We ran LDA on K3H2Br (P-3m1) and found that its cell volume per atom is 25 Å3/atom.

When Zr5GeTa2C2 (I4/mmm) is calculated with PBEsol, the cell volume per atom is 17 Å3/atom.

We ran r²SCAN+rVV10 on Ca2SrAs2P (Amm2) and found that its cell volume per atom is 27 Å3/atom.

We ran rVV10 on Sn3GeS2Se6 (P3m1) (under biaxial strain of -1.6% in the (0001) plane) and found that its cell volume per atom is 25 Å3/atom.

When GaIn6N2As5 (R3m) is calculated with r2SCAN, the cell volume per atom is 24 Å3/atom.

We ran PET-OMat-S (machine-learned potential) on PtCuZn (I4mm) and found that its cell volume per atom is 14 Å3/atom.

When HgCdMgSeTe2 (P1) is calculated with r2SCAN, the cell volume per atom is 32 Å3/atom.

We ran r2SCAN on Ag3CuCs4Po4 (I-42m) and found that its cell volume per atom is 38 Å3/atom.

When In5NP2As2 (R3m) (under biaxial strain of -1.6% in the (0001) plane) is calculated with HSE06, the cell volume per atom is 24 Å3/atom.

We ran BEEF-vdW on Ba9Te2Se (C2/m) and found that its cell volume per atom is 57 Å3/atom.

When PtSrAs (P-6m2) is calculated with PBEsol+SOC, the cell volume per atom is 23 Å3/atom.

When Hf5S3Se5Te2 (P3m1) (under biaxial strain of +4.5% in the (0001) plane) is calculated with rVV10, the cell volume per atom is 27 Å3/atom.